Simulation summary

With hybrid DFT (HSE06), we obtain for the point defect Va_Ga in Al1 Ga1 Se6 Zn3 [R3, rhombohedral] a triple acceptor level (−3/−2) above Ev of 1.52 eV and a triple acceptor level (−3/−2) below Ec of 1.06 eV. With hybrid DFT (HSE06), we obtain for the point defect Va_Ba in Ba5 N6 Si2 [P2_12_12_1, orthorhombic] (Wyckoff site 4a, x = 0.17, y = 0.74, z = 0.23) a double acceptor level (−2/−1) above Ev of 0.80 eV and a double acceptor level (−2/−1) below Ec of 1.68 eV. Calculations on the point defect Va_Te in Mg3 Se2 Te1 [Cc, monoclinic] with hybrid DFT (HSE06) yield a transition level (0/+2) above Ev of 1.82 eV, a transition level (0/+2) below Ec of 1.42 eV, an acceptor level (−1/0) above Ev of 3.14 eV and an acceptor level (−1/0) below Ec of 0.11 eV. With hybrid DFT (HSE06), we obtain for the point defect Mg_Dy in Dy1 O2 Rb1 [R-3m, rhombohedral] (remark: 4f levels left out) a transition level (−1/+1) above Ev of 0.93 eV and a transition level (−1/+1) below Ec of 4.14 eV. With DD-RSH-CAM, we obtain for the point defect Nb_Mo in Mo1 S2 [P6_3/mmc, hexagonal] (remark: The perfect crystal gains by a distortion that a defect or a carrier set off in another calculation, so it is probably unstable at 0 K, and these numbers are for the undistorted form) an acceptor level (−1/0) above Ev of 0.51 eV and an acceptor level (−1/0) below Ec of 1.32 eV. With hybrid DFT (HSE06), we obtain for the (C_Ga–N_i) defect complex in Ga1 N1 a triple donor level (+2/+3) above Ev of 0.56 eV, a triple donor level (+2/+3) below Ec of 2.64 eV, a double donor level (+1/+2) above Ev of 1.18 eV, a double donor level (+1/+2) below Ec of 2.02 eV, a donor level (0/+1) above Ev of 1.27 eV and a donor level (0/+1) below Ec of 1.93 eV. With r²SCAN+rVV10 with HSE06 band edges, we obtain for the point defect In_Cd in As1 Cd2 P3 Sn2 [C2, monoclinic] a donor level (0/+1) above Ev of 0.96 eV and a donor level (0/+1) below Ec of 0.01 eV. Calculations on the point defect N_O in Cs1 H1 O1 [Pnma, orthorhombic] with r²SCAN with HSE06 band edges yield a donor level (0/+1) above Ev of 1.37 eV, a donor level (0/+1) below Ec of 4.06 eV, an acceptor level (−1/0) above Ev of 3.46 eV and an acceptor level (−1/0) below Ec of 1.97 eV.